First-principles data

Q: What does r2SCAN+rVV10 give for C4H12Cl4FeP [P63mc]?
A: The nearest neighbours (C–H) is 1.09 Å, the nearest neighbours (C–P) is 1.79 Å and the nearest neighbours (Fe–Cl) is 2.20 Å.

Q: What does r²SCAN give for Sc4MgGa3 [R-3m]?
A: The colour CIELAB (L*) is 81, the colour CIELAB (a*) is 1, the colour CIELAB (b*) is -1 and the colour CIELAB (C*) is 1.

Q: What does r²SCAN give for Ca2Mn12As7 [P-6]?
A: The net magnetic moment is 0.00 μB/atom.

Task: estimate the r2SCAN+U+rVV10 shifted to the HSE06 gap result for NaCa2MnCl8 [P2/m].
Answer: refractive index at 589 nm (at 31° from c) 1.72, refractive index at 589 nm (along b) 2.00 and refractive index at 589 nm (at 32° from a) 2.02

Task: estimate the r²SCAN result for YRh2PdGa4 [R-3m].
Answer: permittivity at 633 nm (ε1) -3.2 and permittivity at 633 nm (ε2) 14

Q: What does r2SCAN+rVV10 give for Cs5GeAs3 [Pnma]?
A: The mean Bader basin volume (Cs) is 38.2 Å³, the mean Bader basin volume (Ge) is 22.8 Å³ and the mean Bader basin volume (As) is 44.0 Å³.

Q: What does r²SCAN give for Zr3PbC2 [P63/mmc]?
A: The formation energy is -0.90 eV/atom.

Task: estimate the r²SCAN result for Ag2Cr2SiS6 [C2/m].
Answer: nearest neighbours (Si–S) 2.30 Å, nearest neighbours (Ag–S) 2.37 Å and nearest neighbours (Cr–S) 2.38 Å

Task: estimate the r2SCAN+SOC result for AgPtSbS3 [P212121].
Answer: valence spin splitting 41 meV and conduction spin splitting 6 meV

Task: estimate the r²SCAN result for Y3Sc3IrSi2 [P-62m].
Answer: colour CIELAB (L*) 71, colour CIELAB (a*) 0.00, colour CIELAB (b*) 1 and colour CIELAB (C*) 1

Q: What does r²SCAN give for Ag3Au8In [P2/m]?
A: The plasma frequency is 7.37 eV, the rms Fermi velocity is 11.8 ×10⁵ m/s, the resistivity times mean free path is 11.1 ×10⁻¹⁶ Ω m², the lowest plasma frequency is 6.98 eV, the highest plasma frequency is 7.92 eV and the resistivity times mean free path along best axis is 9.68 ×10⁻¹⁶ Ω m².

Q: What does r²SCAN give for SrIn4Ga [Cmcm]?
A: The resistivity times mean free path along worst axis is 23.9 ×10⁻¹⁶ Ω m².

Task: estimate the r2SCAN+U+rVV10 result for Mn2Cl3F [C2/m].
Answer: hole density of states mass 6.6 m_e, effective density of valence states at 300 K 4.2e+20 per cm³ and distance to the next valence band of its spin 0.09 eV

Task: estimate the r²SCAN result for Li4MgSeO6 [C2].
Answer: calculated band gap 3.42 eV

Task: estimate the r2SCAN+rVV10 shifted to the HSE06 gap result for K3USb2Se6 [C2/m].
Answer: calculated onset above band gap 0.26 eV, onset of direct absorption at 10 per μm 1.60 eV, direct absorption at 589 nm 9.4 per μm and efficiency of an ideal solar cell 0.5 μm thick by direct absorption 26.0 %

Task: estimate the r2SCAN+rVV10 result for C13H15N3O2S [P-1].
Answer: energy above hull 198 meV/atom, cohesive energy 4.82 eV/atom and density 1.46 g/cm³

Q: What does r²SCAN give for ZrMoSi [I4/mmm]?
A: The interband ε2 (3 eV) is 17 and the interband ε2 (5 eV) is 8.2.

Task: estimate the r²SCAN result for ZrTiCu2 [Fm-3m].
Answer: elastic constant (C11) 166 GPa, elastic constant (C12) 111 GPa and elastic constant (C44) 43.8 GPa

Task: estimate the r²SCAN result for Mg2Ag6Sn [C2/m].
Answer: formation energy -0.10 eV/atom

Task: estimate the r²SCAN result for LiAgPuF6 [P-31c].
Answer: energy above hull 85 meV/atom, cohesive energy 4.50 eV/atom, density 5.87 g/cm³ and formation energy with spin-orbit coupling -3.071 eV/atom

Q: What does r²SCAN give for HfZn3 [P63/mmc]?
A: The absorption of a small sphere in water (400 to 700 nm) is 15 μm²/μm³ and the absorption of a small sphere in water (700 to 1350 nm) is 5.0 μm²/μm³.

Q: What does r2SCAN+rVV10 give for La8SnBi4Te3 [R-3m]?
A: The interband ε2 (3 eV) is 11 and the interband ε2 (5 eV) is 9.2.

Q: What does r²SCAN give for K2Cu3Zn(PO4)3F [P21/m]?
A: The elastic constant (C44) is 11.5 GPa, the elastic constant (C55) is 47.8 GPa, the elastic constant (C66) is 31.7 GPa, the elastic constant (C15) is 21.5 GPa, the elastic constant (C25) is 3.5 GPa and the elastic constant (C35) is 8.8 GPa.

Task: estimate the HSE result for InCr(BO3)2 [R-3].
Answer: calculated least direct gap 5.03 eV